{"formula": "GeSe2 with an amorphous structure", "case": "one N2 molecule, single-cell bottleneck, center-to-nearest-atom distance 2.4 Å in the pristine glass, closest approach 2.90 Å between N and Se", "xc": "r2SCAN+rVV10", "remark": "a learned potential made the glass; the top is approximate, as no saddle converged", "length of the diffusive jump over the energy barrier [Å]": 2.9, "max net atomic shift over the hop (glass atoms only) [Å]": 1.3, "single-hop migration barrier from the shallower site (coarser settings) [eV]": 0.06, "diffusion barrier of that individual hop from its more stable site, with coarser settings [eV]": 0.36}
{"formula": "InN(0001) with H background coverage around the reaction site", "case": "reaction GaCH3(g) + NH2* → NH(GaH(CH3))* (insertion in a surface bond) at a surface In atom, H on 3 of every 4 surface atoms, including a neighbouring In, 1.30 nm² slab cell", "xc": "RPBE//r2SCAN+rVV10", "remark": "not checked against measurements; the surface rearranged as it relaxed", "overall reaction energy, from the separated reactants to the product [eV]": -0.87}
{"formula": "cation-codoped polar orthorhombic HfO2 containing Ba (6.25% of cation sites) and Nb (12.5% of cation sites)", "case": "cell and ions relaxed to zero stress, single Hf26Nb4Ba2O64 SQS cell, single-domain state, 1 along the long axis, 3 along P measured from the fluorite phase", "xc": "r2SCAN", "remark": "not checked against measurements", "e33 piezoelectric coefficient [C/m²]": -1.54, "e31 piezoelectric coefficient [C/m²]": -2.94, "e32 piezoelectric coefficient [C/m²]": -2.32, "e15 piezoelectric coefficient [C/m²]": -0.49, "e24 piezoelectric coefficient [C/m²]": 0.49}
{"formula": "trigonal W2C", "sg": "P-31m", "case": "Rh(C), lowest-energy inequivalent site, rich limits bounded by the elemental phases or spontaneous vacancy formation, competing compounds not considered", "xc": "RPBE on r2SCAN geometries", "remark": "not checked against measurements", "dissolution energy of Rh from bulk Rh (W-rich) [eV]": 4.07, "dissolution energy of Rh from bulk Rh (C-rich) [eV]": 4.18}
{"formula": "the reaction Ru(CH2CHCHCH2)(PhEt)* + O* → Ru(PhEt)* + CH2CHCHCH2O* on Ru(10-15) precovered with 5.9 O per nm²", "case": "1.69 nm² cell, PhEt: ethylbenzene", "xc": "r2SCAN+rVV10//rev-vdW-DF2", "remark": "the same calculation in rev-vdW-DF2 missed its lab check on clean surfaces' barriers; the layer rearranges into a higher form than its reference, and a lower one may exist; the search may have missed a lower arrangement of the layer; only an estimate, as no saddle converged; the clean surface's cell may differ in width; the clean surface's value is doubtful", "TS energy shift, covered minus clean surface, gas-referenced [eV]": 2.10}
{"formula": "unsupported 6-cation-layer ZrO2 (110) slab cleaved from the tetragonal P42/nmc phase", "case": "2 adsorbed HF per face per 26 Å² surface unit cell, indices based on a 3.6 × 3.6 × 5.2 Å unit cell", "xc": "HSE06 on r2SCAN+rVV10 geometries", "remark": "not checked against measurements; the bare film is only metastable; it may have no barrier to the lower form; sensitive to the arrangement of H; only metastable", "ionization energy shift with respect to the bare film (referenced to the bulk band edge, average of both faces) [eV]": -0.50}
{"formula": "near-surface diffusion of atomic F into the Mo(111) slab", "case": "1.9 F/nm², most stable surface site → most stable subsurface site within the top 2.15 Å", "xc": "rev-vdW-DF2", "remark": "not checked against measurements", "overall activation energy (no ZPE) [eV]": 5.75, "ZPE correction to the activation energy [eV]": -0.01, "ν_0(300 °C) [s⁻¹]": 2.7e+12}
{"formula": "monoclinic Al:ZrO2 (space group P21/c) with 6.25% Al on the cation sublattice, 1.56% compensating vacancies on the O sublattice and sequential dopant filling of adjacent cation layers perpendicular to the polar phase's c axis", "case": "Zr30Al2O63 supercell, cell shape and volume relaxed to zero stress", "xc": "PBEsol", "remark": "not checked against measurements", "theoretical E_g (counting any defect levels) [eV]": 3.60}
{"formula": "cubic Al2Au", "sg": "Fm-3m", "case": "Br(i), ground-state configuration, 4 Al and 1 Au around Br, matrix Au forced out of lattice positions", "xc": "r2SCAN", "remark": "rough, from a coarse k-mesh", "defect relaxation volume [Å^3]": 28.1}
{"formula": "cubic BAs", "case": "H(i)–As(B), charge +1, atom: As with 1 H at 1.53 Å, 3 B at 2.05 Å and 1 As at 2.57 Å, bonded to the defect's own As", "xc": "PBEsol ΔSCF on r2SCAN geometries", "remark": "such values missed their lab check; one k-point can split like atoms by about 0.3 eV", "change in arsenic 3d binding energy from its perfect-crystal value [eV]": 0.18}
{"formula": "GeS2 with an amorphous structure", "case": "one CO2 molecule, solute at rest in its lowest-energy site in one amorphous cell, centred 2.73 Å from the nearest atom of the solute-free host, minimum solute–host separation r(O–S) = 2.97 Å", "xc": "r2SCAN+rVV10", "remark": "a learned potential made the glass", "rigid-host harmonic frequency ω of guest mode 7 (in descending order of frequency) [cm⁻¹]": 110, "rigid-host harmonic frequency ω of guest mode 8 (in descending order of frequency) [cm⁻¹]": 90, "rigid-host harmonic frequency ω of guest mode 9 (in descending order of frequency) [cm⁻¹]": 80}
{"formula": "H3PO4 attack on a TaO(OH)2-OTaO(OH)2 cluster representing Ta2O5 with Ta–O bond rupture in aqueous medium", "case": "1 explicit waters added, 1 mol/L etchant, incoming group attaches to the metal first", "xc": "ωB97M-V/SMD//B3LYP-D4", "remark": "this method missed its lab check; includes the metal's uptake of water; the metal may hold too few waters; forms with a further bridge, which can be much lower, were left out", "electronic energy change on forming the reactant complex from the isolated reactants [kJ mol⁻¹]": -99.7, "relative electronic energy of TS1 (Ta–O bond forming, separated reactants = 0) [kJ mol⁻¹]": -106.4, "electronic energy of intermediate I1 (bond retained, non-aqua ligand newly attached to the metal) measured from the separated-reactant limit [kJ mol⁻¹]": -151.1, "relative electronic energy of TS2 (Ta-O forming and H transfer) vs. separated reactants [kJ mol⁻¹]": -137.8, "electronic energy, with respect to the isolated reactants, of the second intermediate with the bond unbroken and a new group other than H2O bound to the metal centre [kJ mol⁻¹]": -166.7, "electronic energy of the tantalum–oxygen bond cleavage transition state (TS3) referenced to the infinitely separated reactants [kJ mol⁻¹]": -102.1}
{"formula": "GaSb (F-43m) with Al on 3.12% of the Ga sites (5.5×10²⁰ cm⁻³)", "case": "periodic array of neutral dopants, at the undoped r2SCAN+rVV10 lattice, no spin-orbit coupling", "xc": "LAK on r2SCAN geometries", "remark": "not checked against measurements", "energy shift on doping of the lowest component of the split conduction band minimum [eV]": 0.021, "lowest-sublevel spectral weight of the split conduction band minimum (CBM) [%]": 91, "conduction band edge shift ΔE_c on doping (second-lowest split level) [eV]": 0.213, "spectral weight of the second-lowest level of the split conduction band edge [%]": 7}
{"formula": "monoclinic HfO2", "case": "W(Hf)–Si(Hf), spin magnetic moments of 1 and 2 μB in charge states -1 and -2, respectively, metastable in charge state -1", "xc": "DD-r2SCAN", "remark": "may be a broken-symmetry spin state", "ΔQ (-1/-2) [amu^½ Å]": 3.67, "maximum displacement of any atom between the q = -1 and q = -2 geometries [Å]": 0.34}
{"formula": "reaction Ni(EtCp)2* → Ni(EtCp)* + (EtCp)* on Ni/Si-terminated NiSi(111) precovered with 1.3 (EtCp) per nm²", "case": "simulation cell of 1.54 nm² in the surface plane", "xc": "rev-vdW-DF2", "remark": "this method puts whole depositions too far uphill", "reaction energy at infinite separation of the adsorbed species [eV]": -2.39}
{"formula": "subsurface interstitial H under the Ni-terminated δ-Ni2Si(100) surface", "case": "axes b < a < c, the most weakly bound atom of an adsorbed layer of 9.6 H atoms/nm² (5 per cell), with the others left on the surface, most stable site 2.15 to 4.3 Å deep", "xc": "r2SCAN+rVV10 on rescaled rev-vdW-DF2 geometries", "remark": "the same calculation in rev-vdW-DF2 missed its lab check on pure metals; reference state: metastable, as a structure with two adatoms bonded lies lower", "ΔE relative to on-surface H [eV]": 1.15}
{"formula": "reaction Ni(dmap)2* + H* → Ni(dmap)* + Hdmap* on Al-terminated Ni2Al3(10-11)", "case": "Hdmap: 1-dimethylamino-2-propanol, dmap: 1-dimethylamino-2-propoxide", "xc": "harmonic transition-state theory on r2SCAN+rVV10//rev-vdW-DF2", "remark": "the same calculation in rev-vdW-DF2 missed its lab check on barriers; the barrier may be far too high, as the path may not begin at the reactant's lowest pose; an earlier saddle may be higher", "log10 of the site-normalized forward rate constant in s⁻¹ at unit coverages, 200 °C": -8.0, "log10 of the site-normalized forward rate constant in s⁻¹ at unit coverages, 300 °C": -4.2, "log10 of the site-normalized forward rate constant in s⁻¹ at unit coverages, 400 °C": -1.6, "log10 of the site-normalized backward rate constant in s⁻¹ at unit coverages, 300 °C": 4.1}
{"formula": "H interstitial in amorphous In-Al-Zn-O (In:Al:Zn = 3:1:2)", "case": "154-atom supercell, sample 3", "xc": "HSE06 (relaxed in HSE06) + transition-state theory with r2SCAN prefactors", "remark": "a learned potential made the glass; the activation energy is too high, to judge by measurements on In-Ga-Zn oxides", "log10 of the defect diffusion coefficient in cm²/s for charge state +1 at 100 °C": -20.1, "log10 of the defect diffusion coefficient in cm²/s for charge state +1 at 200 °C": -16.1, "log10 of the defect diffusion coefficient in cm²/s for charge state +1 at 300 °C": -13.4, "log10 of the defect diffusion coefficient in cm²/s for charge state +1 at 400 °C": -11.5}
{"formula": "amorphous In-Ga-O with In:Ga = 3:1", "case": "O atom (bonded to 2 In and 1 Ga at 1.82 to 2.13 Å), no defects, quench #8", "xc": "LAK on r2SCAN geometries", "remark": "such values missed their lab check; a learned potential made the glass", "NQCC C_Q for ¹⁷O [MHz]": 5.16}
{"formula": "6-layer MoS2 with the layer registry AbA/BcB/AbA/CaC/BcB/CaC", "case": "registry given bottom first, anions in caps", "xc": "LDA", "remark": "not checked against measurements", "difference in mean electrostatic potential at the atomic sites (layer 2 minus layer 1, counted from the bottom) [mV]": -66.3, "difference in mean electrostatic potential at the atomic sites (layer 3 minus layer 2, counted from the bottom) [mV]": 80.6, "difference in mean electrostatic potential at the atomic sites (layer 4 minus layer 3, counted from the bottom) [mV]": 83.0, "difference in mean electrostatic potential at the atomic sites (layer 5 minus layer 4, counted from the bottom) [mV]": 81.5, "difference in mean electrostatic potential at the atomic sites (layer 6 minus layer 5, counted from the bottom) [mV]": -95.1}
{"formula": "3C-SiC(001)(2×1) covered with H elsewhere", "case": "band of the Si-H stretch of SiH bonded to two C and Si (one mode per cell) beside the reacting site before the step C2H2(g) → C2H2* (at the two atoms of one dimer (bare Si and bare Si)), lateral cell size 1.5 nm²", "xc": "PBEsol", "harmonic frequency [cm⁻¹]": 2139}
{"formula": "adlayer of Cp on Si/Ti-terminated C54-TiSi2(131) (axes a < b < c)", "case": "simulation cell of 1.84 nm² in the surface plane", "xc": "optB88-vdW//rev-vdW-DF2", "remark": "not checked against measurements", "integral formation energy per adsorbate at 0.5 nm⁻², CH4(g)/H2(g) references [eV]": 3.79, "integral formation energy per adsorbate at 1.1 nm⁻², CH4(g)/H2(g) references [eV]": 3.79, "integral formation energy per adsorbate at 1.6 nm⁻², CH4(g)/H2(g) references [eV]": 3.85, "integral formation energy per adsorbate at 2.2 nm⁻², CH4(g)/H2(g) references [eV]": 4.01, "integral formation energy per adsorbate at 2.7 nm⁻², CH4(g)/H2(g) references [eV]": 4.29, "integral formation energy per adsorbate at 3.3 nm⁻², CH4(g)/H2(g) references [eV]": 4.53}
{"formula": "cobalt interstitial in amorphous La2O3", "case": "in charge state +1, mean value across supercells", "xc": "r2SCAN", "remark": "a learned potential made the glass", "Q_Bader(Co) at the saddle point of the migration path [e]": 0.65, "total magnetisation at the diffusion saddle point [μB]": 2, "nearest-neighbour distance of Co at the migration saddle point [Å]": 1.78, "E_strain of the glass (transition state of migration) [eV]": 0.95}
{"formula": "bilayer of ZrSSe (S-Zr-Se from the bottom) on ZrSSe (Se-Zr-S from the bottom) with its upper layer shifted 7/12 of the cell's long diagonal from AcB BaC stacking", "case": "sites lettered from the bottom, anions in capitals, AcB CbA is at 1/3", "xc": "r2SCAN+rVV10", "remark": "not checked against measurements", "energy relative to AcB CbA stacking [meV per unit cell]": -10.11, "vdW gap d_vdW (atomic plane to atomic plane) [Å]": 3.077}
{"formula": "gaseous SbH2(vinyl)", "case": "name: dihydrido(vinyl)antimony", "xc": "binary-encounter-Bethe (BEB) theory on G0W0 levels//ωB97X-D3(BJ)", "remark": "this method missed its lab check", "maximum total EI cross section [Å²]": 11.0}
{"formula": "ScF3(100) at its sixfold site", "case": "reaction Sc* + 3 F* + Si(CH3)3(OCH3)(g) → Sc vacancy + ScF2(OCH3)(g) + SiF(CH3)3(g) at a top Sc atom (originally bonded to 6 F), 1.62 nm² cell", "xc": "HSE06-D3(BJ)//r2SCAN+rVV10", "remark": "r2SCAN+rVV10 missed its lab check on which materials etch; includes a rearrangement of the surface; the vacancy's form may be peculiar to r2SCAN+rVV10", "ΔE_rxn per atom removed (overall reaction) [eV]": 5.02}
{"formula": "WN", "sg": "Pm-3m", "case": "S trapped at a vacancy of W", "xc": "r2SCAN", "remark": "not checked against measurements; the lowest interstitial has a host atom off its site, which may take a high barrier to reach; in the undisturbed crystal it would dissolve less, bind to vacancies more strongly and perhaps move faster", "log10 of the vacancy concentration per host atom required to trap 50% of the S at 100 °C": -48.9, "log10 of the vacancy concentration per host atom required to trap 50% of the S at 400 °C": -27.4, "log10 of the vacancy concentration per host atom required to trap 50% of the S at 800 °C": -17.4}
{"formula": "hydroxylated (001) face of anatase-phase TiO2 bearing 4.7 terminal OH groups per square nanometer", "case": "O atom (bonded to Mo, and to Ti of the surface) of intact adsorbed MoO2Cl2, adsorbate coverage of 0.78 per nm²", "xc": "PBEsol ΔSCF on r2SCAN+rVV10 geometries", "remark": "not checked against measurements; the real surface's full reconstruction is left out", "ΔBE(O 1s) vs. O bonded to Mo in MoO2Cl2(g) [eV]": -1.60}
{"formula": "RuAl", "sg": "Pm-3m", "case": "randomly placed Ga atoms on Al sites, 6.1 per 100 lattice sites, or 12% of the Al sites", "xc": "PBEsol", "D_calc [g/cc]": 8.38, "volumetric strain with respect to the ideal crystal with an equal number of sites (error bar of at least 0.5 percentage points) [%]": 0.1}
{"formula": "AlFI3* → AlFI2* + I* step on Al-terminated D0₂₃-ZrAl3(110)", "xc": "rev-vdW-DF2", "remark": "this method puts whole depositions too far uphill", "reaction energy at infinite separation of the adsorbed species [eV]": -1.24}
{"formula": "the reaction Al(Me-amd)(CH3)* → Al(CH3)* + Me-amd* on Al/Cu-terminated η2-CuAl(001) (axes b < c < a)", "case": "Me-amd: N,N'-dimethylacetamidinate", "xc": "rev-vdW-DF2", "remark": "this method missed its lab check; the saddle has no imaginary mode on a rigid slab", "intrinsic activation energy of the surface step, from the adsorbed reactant [eV]": 1.02}
{"formula": "wurtzite ZnO", "sg": "P63mc", "case": "In on Zn's site next to interstitial H, net spin 1 μB at charge +1 and 0 μB at charge 0, in a metastable form at charge +1", "xc": "DD-r2SCAN + one-dimensional multiphonon theory with HSE06 coupling", "remark": "one charge is never the lowest (negative U); the pair isn't bound at some charges; near or past the s-wave limit, so it only shows fast capture; such values missed their lab check badly, and real capture can be far faster", "direct multiphonon electron capture cross-section at 300 K, charge state +1 [cm²]": 4.4e-13}